DFT results

[GGA-PBEsol] Cu2Al, (001) film, about 8 Å thick ({0001} on the underlying hexagonal axes), with Sn for the outermost Al: work function = 4.25 eV
[r²SCAN] pyrochlore lutetium stannate, Cd_Lu, 1 in 8: lattice constant a = 10.32 Å, mean distance from the doped site to its 8 nearest neighbours = 2.494 Å, change in volume per atom = 0.532 %